Computed values

Ca3ZnO4 (space group Cmmm), [001] axis strained uniaxially by -0.8% by LDA => calculated band-gap energy 3.18 eV
Ba2CaGaO (space group P4/mmm) by r²SCAN (remark: doubtful: the cell and its end members may not have kept one structure) => mixing energy relative to Ca3GaO and Ba3GaO in the Pm-3m structure 25.82 meV atom⁻¹
Y3Au2Ga (space group P4/mmm) by MN15-L => calculated band-gap energy 0.00 eV
SnSb2Te4 (space group R-3m) by HISS => calculated minimum direct band gap 0.610 eV
YCuP2 (space group I-4m2) by r2SCAN+rVV10 => density of states within about 0.2 eV of the Fermi energy 0.212 states/eV per atom, avg. Fermi velocity v_F 5.084 10⁵ m/s
Li2SiS3 (space group Cmc21), at 2 GPa by r2SCAN+D3(BJ) => V/N 18.3 Å³/atom
NiCuSb2 (space group P-3m1), -1% (11-20) biaxial strain by HSEsol => calculated band-gap energy 0.00 eV
MgHfIrGa (space group F-43m) by PET-OMAD-S (machine-learned potential) => maximum phonon frequency at Γ (simulation cell) 312.8 cm-1
Na2MnSnCl6 (space group R3) by GGA-PBEsol (remark: without LO-TO splitting) => highest Γ-point phonon frequency 246 cm-1
ordered In0.25Al0.75N (space group P3m1) by PBEsol+D3(BJ) => calculated minimum direct band gap 1.381 eV
Sc4Sb3Se (space group Pm-3m), in the unit cell of Sc4As3Se by optB86b-vdW => density of states within about 0.2 eV of the Fermi energy 0.261 states/eV per atom
FrBiN2 (space group Fd-3m) by LDA+SOC => formation energy per atom 0.91 eV per atom
Gd3RbNa2S6 (space group C2/m) by r²SCAN => formation energy per atom -2.09 eV per atom
ordered Cd0.75Zn0.25Te (space group Amm2) by HLE16 => calculated minimum direct band gap 1.557 eV
MgTiZr2C (space group P4/mmm), in the unit cell of MgScZr2C by r²SCAN => product of resistivity and electron mean free path along the c direction 14.63 10⁻¹⁶ Ω m²
Ca2Zn3SSe4 (space group R3m) by GGA-PBEsol => V/N 25.7 Å³/atom
RhIr2Mg3 (space group P4/mmm) by optB88-vdW => calculated band-gap energy 0.00 eV
HfAuPtZn (space group F-43m) by HSE => V/N 17.0 Å³/atom
InGaB2As4 (space group Amm2) by r2SCAN+SOC => V/N 19.2 Å³/atom
Nb2NiAl3 (space group P6_3/mmc) by vdW-DF-cx => formation energy per atom -0.49 eV per atom
HfSSe (space group P3m1) by rVV10 (remark: without LO-TO splitting) => highest Γ-point phonon frequency 307 cm-1
Mg2BeHgZn2Te6 (space group C2) by HSE12s => conduction-band effective mass 0.17 m_e
Hf3N4 (space group Fd-3m) by LDA (remark: doubtful: it includes the strain energy of another functional's geometry) => formation energy per atom -2.21 eV per atom
YZn3Ru2 (space group Cmmm) by HSE => calculated band-gap energy 0.00 eV
PdCuNiSn2 (space group P3m1) by HISS => lowest optical phonon frequency at Γ (imaginary shown as negative) 92.79 cm-1
Sr2AgAuO4 (space group C2/m) by GGA-PBEsol => V/N 15.3 Å³/atom
MgZn4SeTe4 (space group R3m) by GGA-PBEsol (remark: without LO-TO splitting) => highest Γ-point phonon frequency 293 cm-1
Ga3B4As7 (space group R3m) by r²SCAN (remark: without LO-TO splitting) => highest Γ-point phonon frequency 665 cm-1
ordered Sr0.5Ca0.5Sb2 (space group P-1), -1% (001) biaxial strain by r²SCAN => a-axis lattice constant 6.397 angstrom, unit-cell edge length b 6.414 angstrom, length of lattice vector c 9.374 angstrom, crystal density 5.534 g/cc, mean nearest-neighbor separation 3.036 angstrom, shortest Ca nearest-neighbour distance 3.310 angstrom
Hg4CdSe2Te3 (space group Imm2) by r²SCAN (remark: without LO-TO splitting) => highest Γ-point phonon frequency 169 cm-1
Na2LiSe3 (space group Cm) by GW (G₀W₀@HSE06) => calculated minimum direct band gap 3.012 eV
Sr3CdC4N8 (space group R-3m) by GGA-PBEsol => static dielectric constant κ 9.9